Computed values

## Ba3Np2O7 in I4/mmm
r²SCAN+U results
ΔHf: -3.3 eV atom⁻¹

## LaO8P2Y in No. 164
r²SCAN shifted to the HSE06 gap results
optical absorption edge at 1 μm⁻¹ (direct transitions only): 6.30 eV
calculated absorption onset relative to the band gap: 0.21 eV
optical absorption edge at 10 μm⁻¹ (direct transitions only): 6.42 eV
direct optical absorption coefficient α at λ = 589 nm: 0.00 per μm
photovoltaic efficiency limit of a 0.5 μm film from direct optical transitions: 0.0 %

## BaCaNi3 in No. 156
r²SCAN+rVV10 results
bare intraband plasma frequency ħω_p: 2.89 eV
lowest bare plasma energy over all polarisations: 2.25 eV
lowest plasmon frequency: 8.04 eV
localised surface plasmon Q factor (−ε1/ε2) for 633 nm light: 0.30
percentage of solar radiation absorbed by an opaque slab: 43 %
fraction of daylight transmitted by a 10-nm-thick film: 39 %

## Co5P3Sc in No. 62
DFT (r2SCAN) results
maximum sphere-projected spin moment: 1.28 Bohr magnetons
mean spin-splitting energy over the uppermost 1 eV of the occupied bands: 0.015 eV
average spin splitting in the lowest 1 eV of unoccupied states: 0.015 eV
maximum current spin polarization: 7 %
energy difference E_non-AM − EAM between the most stable non-altermagnetic and altermagnetic orders: -11 meV per magnetic atom

## ErN3O9 in No. 14
r²SCAN+rVV10 shifted to the HSE06 gap results
refractive index at 589 nm for light polarized along b: 1.68
refractive index at 589 nm in a direction 36° from the a axis: 1.69
refractive index at 589 nm at 39° to the c axis: 1.81

## Cu4Ge4Nd3 in No. 71
DFT (r2SCAN) results
G: 59.8 GPa
Young's modulus of elasticity: 149 GPa
Poisson's ratio σ: 0.25
mass per unit volume: 7.86 g cm⁻³
bulk modulus: 97.6 GPa
universal elastic anisotropy index: 0.43

## Np2O5Se2Zr2 in No. 139
DFT (r2SCAN) results
in-plane electron effective mass m*ab: 0.58 m_0

## Ag4CoF7 in No. 2
r²SCAN+U results
Co–F nearest-neighbor distance: 1.87 angstrom
Ag–F nearest-neighbor distance: 2.22 angstrom